Computed values

When the (110) CsCl-type AlY surface (10.1 Å film) is calculated with HSEsol, the average DOS within approximately ±0.2 eV of the Fermi level is 0.397 states/eV per atom. We ran HSE06 hybrid DFT on the (110) surface of Ca2AgIn [Fm-3m] (5.3 Å film) (remark: doubtful) and found that its average DOS within approximately ±0.2 eV of the Fermi level is 0.333 states/eV per atom. When the (110) orthorhombic TaSi2C3 surface [Cmc21] (9.8 Å film) is calculated with r2SCAN+SOC, the average DOS within approximately ±0.2 eV of the Fermi level is 0.355 states/eV per atom. We ran WC on CaAuZn3 [I4mm] and found that its average DOS within approximately ±0.2 eV of the Fermi level is 0.453 states/eV per atom. When the (11-20) surface of Sc2SeS [R3m] (10.9 Å film) is calculated with mTASK, the average DOS within approximately ±0.2 eV of the Fermi level is 0.390 states/eV per atom. When the (10-10) trigonal GaIn2La3 surface [P-3m1] (14.1 Å film) is calculated with DFT (PBEsol), the average DOS within approximately ±0.2 eV of the Fermi level is 0.737 states/eV per atom. We ran DFT (PBEsol) on a (11-20) film of TlVF2 (about 10 Å thick (on the ordered crystal's own axes), with Ga for the outermost Tl) (remark: doubtful) and found that its average DOS within approximately ±0.2 eV of the Fermi level is 0.303 states/eV per atom and its spin polarisation of the electronic states near the Fermi level is 52.21 %. We ran DFT-LDA on tetragonal IrRu [I41/amd] and found that its average DOS within approximately ±0.2 eV of the Fermi level is 0.935 states/eV per atom and its mean carrier speed at the Fermi energy is 6.463 10⁵ m/s. When the (010) surface of Ta2Ti3C5 [Immm] (6.5 Å film) is calculated with r2SCAN meta-GGA, the average DOS within approximately ±0.2 eV of the Fermi level is 0.275 states/eV per atom. We ran HSE06 hybrid DFT on the (100) tetragonal RuLaNAs surface [P4/nmm] (8.1 Å film) and found that its average DOS within approximately ±0.2 eV of the Fermi level is 0.237 states/eV per atom. When the (100) surface of MnFeHfSi2 [I-4m2] (5.5 Å film) is calculated with r2SCAN meta-GGA, the average DOS within approximately ±0.2 eV of the Fermi level is 0.638 states/eV per atom, the spin polarisation of the electronic states near the Fermi level is 6.29 % and the maximum site-projected spin moment is 3.410 Bohr magnetons. We ran r2SCAN meta-GGA on the (001) orthorhombic NiLaGe2 surface [Cmcm] (6.3 Å film) and found that its average DOS within approximately ±0.2 eV of the Fermi level is 0.779 states/eV per atom. When the (10-10) hexagonal Zn6La2Ge3 surface [P-62m] (19.7 Å film) is calculated with r2SCAN meta-GGA, the average DOS within approximately ±0.2 eV of the Fermi level is 0.239 states/eV per atom. We ran r2SCAN+D3(BJ)-ATM on a sheet of TiMoSe4 [Cm] (2 layers) and found that its average DOS within approximately ±0.2 eV of the Fermi level is 0.526 states/eV per atom. We ran rMS-RPBEl on RuIr3 [R-3m] and found that its average DOS within approximately ±0.2 eV of the Fermi level is 0.898 states/eV per atom and its mean carrier speed at the Fermi energy is 6.580 10⁵ m/s. We ran r2SCAN+SOC on the (100) surface of WMo [P4/nmm] (6.7 Å film) and found that its average DOS within approximately ±0.2 eV of the Fermi level is 0.792 states/eV per atom. We ran DFT-LDA on orthorhombic CuCo2Ru3 [Amm2] and found that its average DOS within approximately ±0.2 eV of the Fermi level is 1.233 states/eV per atom, its spin polarisation of the electronic states near the Fermi level is 1.58 % and its maximum site-projected spin moment is 1.025 Bohr magnetons. We ran r2SCAN meta-GGA on a (110) film of CdPd (about 11 Å thick) and found that its average DOS within approximately ±0.2 eV of the Fermi level is 0.401 states/eV per atom. When the (10-11) rhombohedral V4C3 surface [R-3m] (7.5 Å film) is calculated with r2SCAN+D3(BJ)-ATM, the average DOS within approximately ±0.2 eV of the Fermi level is 0.499 states/eV per atom. When the (101) tetragonal PdRhLa4 surface [P4/mcc] (9.5 Å film) is calculated with WC, the average DOS within approximately ±0.2 eV of the Fermi level is 1.076 states/eV per atom. When the (001) surface of Nb11W [Immm] (14.7 Å film) is calculated with r2SCAN meta-GGA, the average DOS within approximately ±0.2 eV of the Fermi level is 1.044 states/eV per atom. When the (100) tetragonal CuNiCo surface [P4/nmm] (3.7 Å film) is calculated with SCAN+rVV10, the average DOS within approximately ±0.2 eV of the Fermi level is 0.680 states/eV per atom, the spin polarisation of the electronic states near the Fermi level is -54.75 % and the maximum site-projected spin moment is 2.074 Bohr magnetons. When PbZr2C MAX phase is calculated with DFT (PBEsol), the average DOS within approximately ±0.2 eV of the Fermi level is 0.425 states/eV per atom. When the (100) orthorhombic PtZr2Si2Ge surface [Pmn21] (6.0 Å film) is calculated with r2SCAN meta-GGA, the average DOS within approximately ±0.2 eV of the Fermi level is 0.531 states/eV per atom.